Simulation summary

formula & symmetry & method & B0 [GPa] \\
\hline
orthorhombic CNiTh2 & Cmcm & r2SCAN & 112 \\
monoclinic O3SrTc & C2/m & r2SCAN & 96 \\